Computed values

Q: What does SevenNet-l3i5 (machine-learned potential) give for the (001) surface of Cd2CuP2O8 (space group P-1) (13.0 Å film)?
A: The surface energy per unit area is 0.32 J/m2.

Task: estimate the PET-OMat-S (machine-learned potential) result for a (100)-oriented surface of Y3CBi (space group P4/mbm, tetragonal) (10.3 Å thick film).
Answer: surface energy per unit area 0.82 J/m2

Task: estimate the BEEF-vdW result for a (110)-oriented surface of Zr2AuAg (space group P4mm, tetragonal) (7.4 Å thick film) (remark: doubtful: it includes the strain energy of another functional's geometry).
Answer: surface energy per unit area 1.51 J/m2

Task: estimate the DFT-PBEsol result for a (100)-oriented surface of BaMg2AgZn (space group I4mm, tetragonal) (6.8 Å thick film).
Answer: surface energy per unit area 0.72 J/m2

Q: What does DFT-PBEsol give for a (11-20)-oriented surface of CuInS2 (space group R3m, rhombohedral) (7.8 Å thick film)?
A: The surface energy per unit area is 0.41 J/m2.

Task: estimate the r²SCAN+SOC result for the (010) surface of Sr3In4Ga2 (space group C2/m) (7.3 Å film) (remark: doubtful: it includes the strain energy of another functional's geometry).
Answer: surface energy per unit area 0.75 J/m2

Task: estimate the DFT-PBEsol result for a (100)-oriented surface of Ta2NbW2Mo4 (space group C2/m, monoclinic) (12.8 Å thick film).
Answer: surface energy per unit area 3.57 J/m2

Q: What does DFT-r2SCAN give for a (101)-oriented surface of La6Sn3O2 (space group I4/mmm, tetragonal) (14.3 Å thick film)?
A: The surface energy per unit area is 0.82 J/m2.

Task: estimate the DFT (LDA) result for the (11-20) surface of MgCd3SeTe3 (space group P3m1) (11.3 Å film) (remark: doubtful: it includes the strain energy of another functional's geometry).
Answer: surface energy per unit area 0.36 J/m2

Q: What does HISS give for a (010)-oriented surface of Pd3NiZn2 (space group Cmmm, orthorhombic) (19.0 Å thick film) (remark: doubtful: it includes the strain energy of another functional's geometry)?
A: The surface energy per unit area is 1.32 J/m2.

Task: estimate the DFT (LDA) result for the (100) surface of KFeAs (space group P4/nmm) (9.6 Å film) (remark: doubtful: it includes the strain energy of another functional's geometry).
Answer: surface energy per unit area 0.76 J/m2

Q: What does r²SCAN+SOC give for the (101) surface of Ca5Zn4Ga (space group P4/mmm) (3.5 Å film) (remark: doubtful: it includes the strain energy of another functional's geometry)?
A: The surface energy per unit area is 0.89 J/m2.

Task: estimate the DFT-r2SCAN result for a (11-20)-oriented surface of Li2HCl (space group R-3m, rhombohedral) (8.3 Å thick film).
Answer: surface energy per unit area 0.35 J/m2

Task: estimate the DFT-PBEsol result for a (001)-oriented surface of Mo5Al3 (space group I4/mcm, tetragonal) (11.1 Å thick film).
Answer: surface energy per unit area 2.54 J/m2

Q: What does MS-B86bl give for a (110)-oriented surface of Heusler ScAu2Al (4.6 Å thick film) (remark: doubtful: it includes the strain energy of another functional's geometry)?
A: The surface energy per unit area is 1.13 J/m2.

Q: What does DFT-PBEsol give for a (110)-oriented surface of Hf2NbGe (space group P4/mmm, tetragonal) (4.9 Å thick film)?
A: The surface energy per unit area is 1.89 J/m2.

Task: estimate the PET-MAD-S 1.6 (machine-learned potential) result for a (100)-oriented surface of CuGa2AsTe2 (space group I-4m2, tetragonal) (8.3 Å thick film).
Answer: surface energy per unit area 0.49 J/m2

Task: estimate the DFT-HSE06 result for a (100)-oriented surface of ordered GaP0.4As0.4Sb0.2 (space group C2, monoclinic) (8.9 Å thick film) (remark: doubtful: it includes the strain energy of another functional's geometry).
Answer: surface energy per unit area 1.00 J/m2

Q: What does PET-OMAD-S (machine-learned potential) give for a (11-20)-oriented surface of MgHfAs2 (space group R3m, rhombohedral) (7.6 Å thick film)?
A: The surface energy per unit area is 0.97 J/m2.

Q: What does DFT-HSE06 give for the (10-10) surface of Sc2BiSe (space group R-3m) (6.9 Å film) (remark: doubtful: it includes the strain energy of another functional's geometry)?
A: The surface energy per unit area is 0.65 J/m2.

Q: What does DFT-HSE06 give for a (110)-oriented surface of L10 VRh (21.0 Å thick film) (remark: doubtful: it includes the strain energy of another functional's geometry)?
A: The surface energy per unit area is 2.67 J/m2.

Task: estimate the DFT-PBEsol result for a (11-20)-oriented surface of ordered Cd0.4Hg0.6S0.4Te0.6 (space group R3m, rhombohedral) (6.6 Å thick film).
Answer: surface energy per unit area 0.22 J/m2

Task: estimate the DFT-PBEsol result for a (100)-oriented surface of Ti4TaN4 (space group I4/m, tetragonal) (6.6 Å thick film).
Answer: surface energy per unit area 2.55 J/m2

Task: estimate the DFT-HSE06 result for a (11-20)-oriented surface of AlBiS2 (space group R-3m, rhombohedral) (10.5 Å thick film) (remark: doubtful: it includes the strain energy of another functional's geometry).
Answer: surface energy per unit area 0.37 J/m2